DFT results

According to r²SCAN+rVV10, MoO2Cl2 adsorbed on a full inhibitor layer of aniline (bound by aniline → C6H6N* + H*; 1.4 per nm²) on dried amorphous SiO2 with 1.4 × 10¹⁴ free OH/cm² and strained, exposed surface Si (A = 1.45 nm² per cell) (remark: not checked against measurements; one patch of a glass that a learned potential made; the slab has a lower form) has a molecular adsorption energy (negative if bound) of -0.79 eV.